Calculated properties

PET-OMat-S (machine-learned potential) run on Co₂Pd₂Mn (space group #160), -2.4% biaxial strain parallel to (0001) finished: strain-induced change in total energy = 13.84 meV per atom, average in-plane stress (tensile positive) = -6.746 GPa
DFT-LDA run on cubic indium nitride, ε = +2% along [111], all other strain components zero finished: strain-induced change in total energy = 4.818 meV per atom, stress along the uniaxial loading direction (positive for tension) = 4.989 GPa
rigid-ion Morse (force field) run on rutile GeO2 (space group P42/mnm), +1.6% biaxial strain in the (001) plane finished: strain-induced change in total energy = 7.034 meV per atom, average in-plane stress (tensile positive) = 7.205 GPa
SevenNet-l3i5 (machine-learned potential) run on δ-cesium lead iodide, shear strain of +1.2% between the [001] and [010] directions finished: strain-induced change in total energy = 0.088 meV per atom, shear stress = 0.048 GPa